First-principles data

With DFT (r2SCAN), we obtain for an In atom (bonded to 6 O; 3.99 Å from the defect) at an O vacancy holding one H (charge -1; as H on metal; the missing O was bonded to 3 In; nearest metals In at 1.9 Å, In at 2.0 Å, In at 3.4 Å, In at 3.5 Å and Zn at 3.5 Å) in amorphous oxide of In and Zn in the atomic ratio 5:1 (remark: such values missed their lab check, which had only other elements; a learned potential made the glass; it may ionize in a larger cell; metals trap two of the electrons, and in HSE06 such forms are almost never as stable as charge +1) a quadrupole coupling constant C_Q of ¹¹⁵In of 193 MHz and a quadrupolar asymmetry of 0.65.

With LAK on r2SCAN geometries, we obtain for an In atom (bonded to 5 O; 3.97 Å from the defect) at interstitial H (charge +1; as a hydroxyl; nearest metals Zn at 2.4 Å, In at 2.5 Å, In at 2.6 Å, In at 2.7 Å and In at 3.0 Å) in amorphous In-Ga-Zn-O (In:Ga:Zn = 5:1:6) (remark: such values missed their lab check, which had only other elements; a learned potential made the glass; the structure isn't a minimum in HSE06; the sign means little, as η is near 1) a quadrupole coupling constant C_Q of ¹¹⁵In of 142 MHz.

With HSE06 on r2SCAN geometries, we obtain for an In atom (with a share of the trapped electrons; neighbours O at 2.10, 2.21, 2.22 and 2.64 Å; nearest metal Zn at 2.60 Å; 1.75 Å from the defect) at an O vacancy with one H 3.1 Å away (charge -1; as H on metal; the missing O was bonded to 2 Ga and 1 Zn; the metals nearest to the vacant site are In at 1.8 Å, Zn at 2.1 Å, Ga at 2.7 Å, In at 3.0 Å and Ga at 3.1 Å) in amorphous In-Ga-Zn-O (In:Ga:Zn = 1:1:2) (remark: such values missed their lab check, which had only other elements; a learned potential made the glass; it may ionize in a larger cell; metals trap two of the electrons, and in HSE06 such forms are almost never as stable as charge +1; the sign means little, as η is near 1) a quadrupole coupling constant C_Q of ¹¹⁵In of -331 MHz and a quadrupolar asymmetry of 0.93.

With DFT (r2SCAN), we obtain for an In atom (bonded to 6 O at 2.10 to 2.33 Å) in amorphous In-Ga-Zn-O (In:Ga:Zn = 3:1:1) (sample 8, generated by quenching, no defect introduced) (remark: such values missed their lab check, which had only other elements; a learned potential made the glass; the sign means little, as η is near 1) a quadrupole coupling constant C_Q of ¹¹⁵In of -230 MHz and a quadrupolar asymmetry of 0.95.

With DFT (r2SCAN), we obtain for an In atom (bonded to 6 O; 3.08 Å from the defect) at an O vacancy (charge +2; the missing O was bonded to 1 Ga and 3 Zn; nearest metals Zn at 2.4 Å, Zn at 2.5 Å, Zn at 2.6 Å, Ga at 2.7 Å and In at 3.1 Å) in amorphous In-Ga-Zn oxide (In:Ga:Zn = 3:2:1) (remark: such values missed their lab check, which had only other elements; a learned potential made the glass) a quadrupole coupling constant C_Q of ¹¹⁵In of 292 MHz and a quadrupolar asymmetry of 0.86.

With DFT (r2SCAN), we obtain for an In atom (bonded to 5 O; 3.51 Å from the defect) at an O vacancy (charge 0; the missing O was bonded to 1 In and 3 Zn; nearest metals Zn at 1.7 Å, Zn at 1.8 Å, In at 2.2 Å, Zn at 2.7 Å and In at 3.0 Å) in amorphous oxide of In and Zn in the atomic ratio 1:2 (remark: such values missed their lab check, which had only other elements; a learned potential made the glass; it may ionize in a larger cell; includes a lasting rearrangement of the glass) a quadrupole coupling constant C_Q of ¹¹⁵In of -275 MHz and a quadrupolar asymmetry of 0.64.

Calculations on an In atom (bonded to 4 O; 3.53 Å from the defect) at an O vacancy holding one H (charge +1; as H on metal; the missing O was bonded to 1 In, 1 Ga and 2 Zn; nearest metals Ga at 1.8 Å, Zn at 2.0 Å, In at 2.5 Å, Zn at 2.6 Å and Ga at 3.2 Å) in amorphous In-Ga-Zn oxide (In:Ga:Zn = 1:1:4) with DFT (r2SCAN) (remark: such values missed their lab check, which had only other elements; a learned potential made the glass; the sign means little, as η is near 1) yield a quadrupole coupling constant C_Q of ¹¹⁵In of -193 MHz and a quadrupolar asymmetry of 0.90.

With LAK on r2SCAN geometries, we obtain for an In atom (bonded to 5 O; 3.35 Å from the defect) at an O vacancy holding one H (charge +1; as H on metal; the missing O was bonded to 4 Zn; nearest metals Zn at 1.9 Å, Zn at 2.0 Å, Zn at 2.2 Å, Zn at 2.3 Å and Zn at 2.7 Å) in amorphous oxide of In and Zn in the atomic ratio 1:5 (remark: such values missed their lab check, which had only other elements; a learned potential made the glass) a quadrupole coupling constant C_Q of ¹¹⁵In of -158 MHz.

Calculations on an In atom (bonded to 6 O; 2.92 Å from the defect) at interstitial H (charge +1; as a hydroxyl; nearest metals In at 2.7 Å, In at 2.7 Å, In at 2.8 Å, In at 2.9 Å and In at 3.0 Å) in amorphous oxide of In and Ga in the atomic ratio 3:1 with LAK on r2SCAN geometries (remark: such values missed their lab check, which had only other elements; a learned potential made the glass; includes a lasting rearrangement of the glass) yield a quadrupole coupling constant C_Q of ¹¹⁵In of 243 MHz.

Calculations on an In atom (with a share of the trapped electrons; neighbours O at 2.03, 2.15 and 2.17 Å; nearest metal Zn at 2.50 Å; 1.77 Å from the defect) at an O vacancy with one H 3.4 Å away (charge -1; as H on metal; the missing O was bonded to 4 Zn; the metals nearest to the vacant site are In at 1.8 Å, Zn at 1.9 Å, Zn at 1.9 Å, Zn at 2.7 Å and Zn at 3.1 Å) in amorphous oxide of In and Zn in the atomic ratio 1:3 with LAK on r2SCAN geometries (remark: such values missed their lab check, which had only other elements; a learned potential made the glass; it may ionize in a larger cell; metals trap two of the electrons, and in HSE06 such forms are almost never as stable as charge +1) yield a quadrupole coupling constant C_Q of ¹¹⁵In of -385 MHz and a quadrupolar asymmetry of 0.61.

With HSE06 on r2SCAN geometries, we obtain for an In atom (bonded to 5 O at 2.05 to 2.31 Å) in amorphous oxide of In and Ga in the atomic ratio 2:1 (sample 3, generated by quenching, no defect introduced) (remark: such values missed their lab check, which had only other elements; a learned potential made the glass) a quadrupole coupling constant C_Q of ¹¹⁵In of 130 MHz.

Calculations on an In atom (bonded to 6 O at 2.06 to 2.29 Å) in amorphous In2O3 (defect-free, quenched sample 6) with HSE06 on r2SCAN geometries (remark: such values missed their lab check, which had only other elements; a learned potential made the glass) yield a quadrupole coupling constant C_Q of ¹¹⁵In of 164 MHz.

Calculations on an In atom (bonded to 5 O; 3.59 Å from the defect) at an O vacancy with one H 2.1 Å away (charge -1; as H on metal; the missing O was bonded to 3 In; the metals nearest to the vacant site are In at 1.8 Å, In at 2.1 Å, In at 2.5 Å, In at 3.7 Å and In at 3.7 Å) in amorphous In-Ga-Zn-O (In:Ga:Zn = 3:1:2) with HSE06 on r2SCAN geometries (remark: such values missed their lab check, which had only other elements; a learned potential made the glass; the structure isn't a minimum in HSE06; it may ionize in a larger cell; metals trap two of the electrons, and in HSE06 such forms are almost never as stable as charge +1; the sign means little, as η is near 1) yield a quadrupole coupling constant C_Q of ¹¹⁵In of 193 MHz.

Calculations on an In atom (with a share of the trapped electrons; neighbours O at 2.14, 2.20, 2.21, 2.24 and 2.65 Å; nearest metal In at 2.67 Å; 5.9 Å from the defect) at interstitial H (charge -1; as a hydroxyl; nearest metals Ga at 2.4 Å, Zn at 2.4 Å, In at 2.5 Å, In at 2.8 Å and Ga at 3.3 Å) in amorphous InGaZnO4 (cooled at 3 K/ps) with LAK on r2SCAN geometries (remark: such values missed their lab check, which had only other elements; a learned potential made the glass; it may ionize in a larger cell; metals trap two of the electrons, and in HSE06 such forms are almost never as stable as charge +1; includes a lasting rearrangement of the glass; the sign means little, as η is near 1) yield a quadrupole coupling constant C_Q of ¹¹⁵In of -166 MHz and a quadrupolar asymmetry of 0.85.

With HSE06 on r2SCAN geometries, we obtain for an In atom (with a share of the trapped electrons; neighbours O at 2.06, 2.13 and 2.15 Å; nearest metal In at 2.84 Å; 3.14 Å from the defect) at interstitial H (charge -1; as a hydroxyl; nearest metals Zn at 2.5 Å, Zn at 2.6 Å, In at 2.7 Å, In at 2.8 Å and In at 3.1 Å) in amorphous In-Ga-Zn-O (In:Ga:Zn = 1:3:6) (remark: such values missed their lab check, which had only other elements; a learned potential made the glass; metals trap two of the electrons, and in HSE06 such forms are almost never as stable as charge +1) a quadrupole coupling constant C_Q of ¹¹⁵In of 339 MHz and a quadrupolar asymmetry of 0.15.

With HSE06 on r2SCAN geometries, we obtain for an In atom (bonded to 5 O and 1 H; to 5 O without the defect; 2.02 Å from the defect) at interstitial H (charge -1; as H on metal; nearest metals In at 1.9 Å, In at 2.0 Å, In at 2.7 Å, In at 2.9 Å and In at 3.5 Å) in amorphous In-Ga-Zn-O (In:Ga:Zn = 4:1:1) (remark: such values missed their lab check, which had only other elements; a learned potential made the glass; usually not the lowest form at this charge) a quadrupole coupling constant C_Q of ¹¹⁵In of -145 MHz.